First-principles data

α-cristobalite SiO2(101) with 2.4 OSiMe3 and 2.4 OH per nm², C atom (in a molecule with no bond to the surface; bonded to 3 H and C) of intact adsorbed EtOH, coverage 0.61 per nm² by PBEsol ΔSCF on r2SCAN+rVV10 geometries (remark: its lab check passed, but had no case like this; one of several forms of this termination) → binding energy E_b of the carbon 1s level with respect to the vacuum level of the surface without adsorbates (calibrated to one measured line) 289.81 eV
bare Ru(0001), C atom (bonded to 2 H and C, and to 2 Ru of the surface) of intact adsorbed (2,4-dimethylpentadienyl)(ethylcyclopentadienyl)ruthenium, coverage 0.99 per nm² by PBEsol ΔSCF on r2SCAN+rVV10 geometries (remark: its lab check passed, but had no case like this; partly dissociated, with a bond stretched by over 18%) → C 1s core-level binding energy relative to E_F (calibrated against one experimental peak) 284.45 eV